{"compound": "Hg2As3Br", "space_group": "C2/c", "method": "r2SCAN and r2SCAN+rVV10", "static dielectric constant": 19.4}
{"compound": "Y3Si6N11", "space_group": "P4bm", "method": "DFT-r2SCAN", "static dielectric constant": 13.7}
{"compound": "Li3Y3HfS8", "space_group": "R-3m", "method": "DFT-r2SCAN", "vibrational free energy (50 K) [meV/atom]": 37, "vibrational free energy (100 K) [meV/atom]": 34, "vibrational free energy (200 K) [meV/atom]": 19, "vibrational free energy (298 K) [meV/atom]": -6, "vibrational free energy (600 K) [meV/atom]": -126, "vibrational free energy (1000 K) [meV/atom]": -344}
{"compound": "monoclinic Ag2ZnSnTe3S", "space_group": "Cm", "system": "at T = 300 K", "method": "r2SCAN+rVV10", "median free path (heat carriers) [nm]": 18, "median speed (heat carriers) [km/s]": 1.4, "median lifetime (heat carriers) [ps]": 14}
{"compound": "cubic Al8SbAs7", "space_group": "F-43m", "system": "p-type carriers", "method": "HSE06 + spin-orbit coupling", "Seebeck coefficient at 300 K (doping 1e+18 per cm³) [μV/K]": 466, "Seebeck coefficient at 300 K (doping 1e+19 per cm³) [μV/K]": 272, "Seebeck coefficient at 300 K (doping 1e+20 per cm³) [μV/K]": 112, "Seebeck coefficient at 300 K (doping 1e+21 per cm³) [μV/K]": 40}
{"compound": "Th", "space_group": "Fm-3m", "method": "DFT-r2SCAN", "superconducting temperature at other mu star (0.10) [K]": 2.4, "superconducting temperature at other mu star (0.16) [K]": 1.1}
{"compound": "tetragonal barium vanadium oxide Ba2VO4", "space_group": "I4/mmm", "method": "r2SCAN+U", "magnetic moment [μB/atom]": 0.00}
{"compound": "cubic thallium niobium selenide Tl3NbSe4", "space_group": "I-43m", "method": "r2SCAN+rVV10", "mean on site force constant (Tl) [N/m]": 24, "mean on site force constant (Nb) [N/m]": 345, "mean on site force constant (Se) [N/m]": 97}